DFT results

According to DFT-HSE06, BiP [C2/m] (at 0.5 GPa) has an electronic density of states near the Fermi level (within about 0.2 eV) of 0.214 states/eV per atom and a Fermi-surface average of vF of 12.62 10⁵ m/s. At the DFT-PBEsol level, Mn2Fe3Ni2 [I4mm] (remark: doubtful: the cells may be in different spin or electronic states, so their differences needn't come from the stated change) shows an electronic density of states near the Fermi level (within about 0.2 eV) of 1.132 states/eV per atom, a spin polarisation in the vicinity of the Fermi level of -20.55 % and a largest local spin magnetic moment μ_spin of 2.283 Bohr magnetons. At the OFR2 level, Pb2Pd3O5 [Cmmm] (at 15 GPa) (remark: doubtful) shows an electronic density of states near the Fermi level (within about 0.2 eV) of 0.534 states/eV per atom. According to DFT-r2SCAN, MgRh6Ni [C2/m] (remark: doubtful: the average over energy may be far from the value at the Fermi level itself, and can even change the other way) has an electronic density of states near the Fermi level (within about 0.2 eV) of 0.940 states/eV per atom. According to DFT (LDA), InB4NP4 [R3m] (on the lattice of GaB4NP4) has an electronic density of states near the Fermi level (within about 0.2 eV) of 0.237 states/eV per atom. According to DFT (LDA), RuAl3 [P63/mmc] (-1% biaxial strain in the (11-20) plane) has an electronic density of states near the Fermi level (within about 0.2 eV) of 0.267 states/eV per atom. According to DFT (LDA), SrMgZrVO6 [F-43m] has an electronic density of states near the Fermi level (within about 0.2 eV) of 0.327 states/eV per atom, a spin polarisation in the vicinity of the Fermi level of 57.06 % and a largest local spin magnetic moment μ_spin of 0.764 Bohr magnetons. According to DFT-PBEsol, Ta3CdN [Cmcm] has an electronic density of states near the Fermi level (within about 0.2 eV) of 0.412 states/eV per atom, a shear modulus (VRH average) of 89.05 GPa, a Hill-averaged Young's modulus of 233.4 GPa, a ν_VRH of 0.310, a longitudinal sound velocity vl (polycrystalline) of 4.726 km s⁻¹ and a polycrystalline transverse sound velocity of 2.478 km s⁻¹. According to DFT-PBEsol, TiPt8 [I4/mmm] (-2% uniaxial strain along [110]) has an electronic density of states near the Fermi level (within about 0.2 eV) of 0.907 states/eV per atom, a ΔE vs. the undeformed cell of 3.820 meV/atom and an axial stress under uniaxial loading (tensile positive) of -4.022 GPa. At the DFT (LDA) level, MoWIr4Ga2 [P4/mmm] shows an electronic density of states near the Fermi level (within about 0.2 eV) of 0.383 states/eV per atom. According to HSE12, VZnCd2Ga3 [C2/m] has an electronic density of states near the Fermi level (within about 0.2 eV) of 0.232 states/eV per atom. At the v2-sregTM level, Mn2SnPb3 [Fmm2] (+2.4% biaxial strain in the (001) plane) shows an electronic density of states near the Fermi level (within about 0.2 eV) of 0.813 states/eV per atom, a spin polarisation in the vicinity of the Fermi level of -31.28 % and a largest local spin magnetic moment μ_spin of 3.306 Bohr magnetons.